First-principles data

With PBEsol, we obtain for Cu10InSn in C2/m, monoclinic a N(E) within ~0.4 eV of E_F of 0.286 states/eV per atom.

Calculations on In6N3PAs2 in P31m, trigonal (external pressure of 6 GPa) with r²SCAN yield a N(E) within ~0.4 eV of E_F of 0.121 states/eV per atom.

Calculations on Ba6NaCd2In3 in Immm, orthorhombic ((010) in-plane biaxial strain of -1%) with HISS+SOC yield a N(E) within ~0.4 eV of E_F of 0.697 states/eV per atom, an E_strained − E_unstrained of 0.623 meV/atom and a ⟨σ_∥⟩ (tension positive) of -0.310 GPa.

Calculations on V3MoW in Cmcm, orthorhombic with GAM yield a N(E) within ~0.4 eV of E_F of 1.125 states/eV per atom and a ΔH_mix relative to V3W2 (I4/mmm) and V3Mo2 (I4/mmm) of 5.030 meV/atom.

With PBEsol, we obtain for EuZn in P4/mmm, tetragonal a N(E) within ~0.4 eV of E_F of 2.725 states/eV per atom and a maximum site-projected spin moment of 6.796 μ_B.

With WC, we obtain for BaAuSn2Ge in I4mm, tetragonal a N(E) within ~0.4 eV of E_F of 0.287 states/eV per atom and a ΔH_mix relative to BaAuSn3 (I4mm) and BaAuGe3 (I4mm) of 5.580 meV/atom.

With SOGGA, we obtain for SnGe5 in Cm a N(E) within ~0.4 eV of E_F of 0.086 states/eV per atom.

With WC, we obtain for CrMo3Ru2 in R-3m a N(E) within ~0.4 eV of E_F of 0.777 states/eV per atom.

Calculations on hcp titanium with PBEsol+SOC yield a N(E) within ~0.4 eV of E_F of 1.359 states/eV per atom.

Calculations on KAgN2S6 in R3m with PBEsol yield a N(E) within ~0.4 eV of E_F of 0.426 states/eV per atom and a maximum phonon frequency at Γ (simulation cell) of 843.7 cm^-1.

Calculations on Fe3Ni3Ga2 in Fmmm, orthorhombic with LDA yield a N(E) within ~0.4 eV of E_F of 1.036 states/eV per atom, a spin polarization P close to the Fermi level of -59.04 % and a maximum site-projected spin moment of 2.473 μ_B.

With r²SCAN+rVV10, we obtain for RuPd2NiGe2 in P-4m2, tetragonal a N(E) within ~0.4 eV of E_F of 0.768 states/eV per atom.

With r²SCAN+SOC, we obtain for LuSc2S4 in C2/m, monoclinic a N(E) within ~0.4 eV of E_F of 0.309 states/eV per atom.

With PBEsol, we obtain for BaSrO8 in C2 a N(E) within ~0.4 eV of E_F of 1.011 states/eV per atom, a G_VRH of 17.67 GPa, an aggregate Young's modulus Y (VRH) of 48.16 GPa, a maximum phonon frequency at Γ (simulation cell) of 1211 cm^-1, a ΔH_mix relative to BaO4 (C2/c) and SrO4 (C2/c) of 8.881 meV/atom and a ν_VRH of 0.363.

With r²SCAN+SOC, we obtain for La6Zn4AlSn in I4/mmm, tetragonal a N(E) within ~0.4 eV of E_F of 0.806 states/eV per atom.

Calculations on Nb4Rh4Bi3Sb in P-43m, cubic with r²SCAN+rVV10 yield a N(E) within ~0.4 eV of E_F of 0.749 states/eV per atom, a spin polarization P close to the Fermi level of 68.49 % and a maximum site-projected spin moment of 1.481 μ_B.